Simulation summary

[r2SCAN (VASP, relaxed, cutoff ev: 420, datasets: semicore)] P-for-Ge substitution in the amorphous layer of the Ti0.50(Si,Ge)0.50/Si0.5Ge0.5 junction (wide sample 4, site 6, local environment: 5 Ti, 1 Ge, 1 Si): ΔE_seg (bulk reference) = -1.12 eV, electron barrier height shift = 0.007 eV, extra volume due to the impurity atom = -0.622 Å3